- vitreous La2O3, reaction La-O + NH3 → La-NH2 + H-O of one molecule with one La-O bond, at one 2.46 Å bond picked as typical, with the attacked La bonded to 7 O, and the leaving O to 4 La at angles of 104°, 106° and 135° to the bond: r2SCAN+rVV10 (remark: this method missed its lab check on reaction energies; a learned potential made the glass; other bonds change too; the search is unsure in glasses with a metal; the attacked bond doesn't fully break; includes a lasting rearrangement of the glass) free energy of reaction (each gas at 1 bar, 25 °C) 0.73 eV, free energy of reaction (each gas at 1 bar, 400 °C) 1.33 eV, free energy of reaction (each gas at 1 bar, 900 °C) 2.06 eV
- hydrogenated amorphous Si network (H12Si108) in which 10% of the atoms are H, reaction Si-H + NH3 → Si-NH2 + H2 of one molecule with one Si-H bond, at one 1.5 Å bond picked as typical, with the attacked Si bonded to H at 1.50, Si at 2.30, Si at 2.32 and Si at 2.32 Å, and the leaving H to 1 Si: r2SCAN+rVV10 (remark: this method missed its lab check on reaction energies; a learned potential made the glass; some cells of the glass have a lower form) free energy of reaction (each gas at 1 bar, with the by-product removed to the gas, 25 °C) -0.32 eV, free energy of reaction (each gas at 1 bar, with the by-product removed to the gas, 400 °C) -0.23 eV, free energy of reaction (each gas at 1 bar, with the by-product removed to the gas, 900 °C) -0.16 eV
- amorphous Nb2O5, reaction Nb-O + HCl → Nb-Cl + H-O of one molecule with one Nb-O bond, at one 2.09 Å bond picked for a low transition state, with the attacked Nb bonded to 5 O, and the leaving O to 2 Nb at an angle of 127° to the bond: r2SCAN+rVV10 (remark: this method missed its lab check on reaction energies; a learned potential made the glass; other bonds change too; the search is unsure in glasses with a metal; the molecule falls apart with no barrier; the attacked bond doesn't fully break) free energy of reaction (each gas at 1 bar, 25 °C) -0.62 eV, free energy of reaction (each gas at 1 bar, 400 °C) -0.04 eV, free energy of reaction (each gas at 1 bar, 900 °C) 0.70 eV
- organosilica glass (SiCOH) with Si:CH3 = 3:1 (model composition Si30C10O55H30), reaction Si-CH3 + HBr → Si-Br + CH4 of one molecule with one Si-CH3 bond, at one 1.84 Å bond picked for a low transition state, with the attacked Si bonded to 3 O and 1 C, and the leaving C to 3 H and 1 Si at angles of 111°, 111° and 111° to the bond: r2SCAN+rVV10 (remark: this method missed its lab check on reaction energies; the glass is a bond-switching model) free energy of reaction (each gas at 1 bar, with the by-product removed to the gas, 25 °C) -0.86 eV, free energy of reaction (each gas at 1 bar, with the by-product removed to the gas, 400 °C) -0.81 eV, free energy of reaction (each gas at 1 bar, with the by-product removed to the gas, 900 °C) -0.71 eV